r2SCAN meta-GGA predicts that orthorhombic Ir3Si4 (No. 62) (evaluated at temperature T = 300 K) (remark: metallic, and in good metals electrons carry most of the heat; the lattice part leaves out scattering by electrons, so may be too high) has a lattice thermal conductivity of 8.5 W/(m K), an isotopically pure lattice thermal conductivity of 8.6 W/(m K), a lattice thermal conductivity in 100 nm grains of 5.3 W/(m K), a lattice thermal diffusivity of 3.5 mm²/s, an isochoric heat capacity of 2.47 MJ/(m³ K) and a heat capacity weighted anharmonic linewidth percent of frequency of 1.0.
r2SCAN meta-GGA predicts that tetragonal LiGaSe2O6 (No. 122) (evaluated at temperature T = 600 K) has a lattice thermal conductivity (a) of 1.6 W/(m K), a lattice thermal conductivity (b) of 1.6 W/(m K) and a lattice thermal conductivity (c) of 2.1 W/(m K).
r²SCAN+rVV10 gives monoclinic In2Sr3As4 (No. 15) (evaluated at temperature T = 600 K) a lattice thermal conductivity of 0.62 W/(m K), an isotopically pure lattice thermal conductivity of 0.62 W/(m K), a lattice thermal conductivity in 100 nm grains of 0.55 W/(m K), a lattice thermal diffusivity of 0.44 mm²/s, an isochoric heat capacity of 1.42 MJ/(m³ K) and a heat capacity weighted anharmonic linewidth percent of frequency of 6.6.
r²SCAN+rVV10 gives monoclinic Sn3Se2S2 (No. 12) (evaluated at temperature T = 300 K) a lattice thermal conductivity of 1.4 W/(m K), an isotopically pure lattice thermal conductivity of 1.5 W/(m K), a lattice thermal conductivity in 100 nm grains of 1.1 W/(m K), a lattice thermal diffusivity of 0.94 mm²/s, an isochoric heat capacity of 1.54 MJ/(m³ K) and a heat capacity weighted anharmonic linewidth percent of frequency of 3.8.
r²SCAN+rVV10 predicts that trigonal ScMgRbCl6 (No. 163) (evaluated at temperature T = 300 K) has a lattice thermal conductivity (a) of 0.99 W/(m K), a lattice thermal conductivity (b) of 0.99 W/(m K) and a lattice thermal conductivity (c) of 0.42 W/(m K).
r2SCAN meta-GGA predicts that tetragonal SnGe2Si (No. 122) (evaluated at temperature T = 300 K) has a lattice thermal conductivity of 29 W/(m K), an isotopically pure lattice thermal conductivity of 33 W/(m K), a lattice thermal conductivity in 100 nm grains of 8.7 W/(m K), a lattice thermal diffusivity of 19 mm²/s, an isochoric heat capacity of 1.52 MJ/(m³ K) and a heat capacity weighted anharmonic linewidth percent of frequency of 0.26.
r2SCAN meta-GGA gives tetragonal ScRa2O3F (No. 107) (evaluated at temperature T = 600 K) a lattice thermal conductivity of 2.2 W/(m K), an isotopically pure lattice thermal conductivity of 2.2 W/(m K), a lattice thermal conductivity in 100 nm grains of 1.7 W/(m K), a lattice thermal diffusivity of 0.98 mm²/s, an isochoric heat capacity of 2.26 MJ/(m³ K) and a heat capacity weighted anharmonic linewidth percent of frequency of 7.1.
r2SCAN meta-GGA gives monoclinic strontium yttrium ruthenate (No. 14) (evaluated at temperature T = 300 K) a lattice thermal conductivity (a) of 2.9 W/(m K), a lattice thermal conductivity (b) of 3.0 W/(m K) and a lattice thermal conductivity (c) of 3.2 W/(m K).
r2SCAN meta-GGA predicts that YInTeO6 (P-31c) (at 600 K) has a lattice thermal conductivity (a) of 4.9 W/(m K), a lattice thermal conductivity (b) of 4.9 W/(m K) and a lattice thermal conductivity (c) of 3.6 W/(m K).
r²SCAN+rVV10 gives tetragonal Ba2OTe (No. 129) (evaluated at temperature T = 600 K) a lattice thermal conductivity (a) of 1.7 W/(m K), a lattice thermal conductivity (b) of 1.7 W/(m K) and a lattice thermal conductivity (c) of 0.83 W/(m K).
r2SCAN meta-GGA gives monoclinic YGeF7 (No. 4) (evaluated at temperature T = 300 K) a lattice thermal conductivity (a) of 1.4 W/(m K), a lattice thermal conductivity (b) of 2.2 W/(m K) and a lattice thermal conductivity (c) of 1.3 W/(m K).
r2SCAN meta-GGA predicts that monoclinic InScLa2O6 (No. 14) (evaluated at temperature T = 600 K) has a lattice thermal conductivity of 2.2 W/(m K), an isotopically pure lattice thermal conductivity of 2.2 W/(m K), a lattice thermal conductivity in 100 nm grains of 1.8 W/(m K), a lattice thermal diffusivity of 0.77 mm²/s, an isochoric heat capacity of 2.87 MJ/(m³ K) and a heat capacity weighted anharmonic linewidth percent of frequency of 6.2.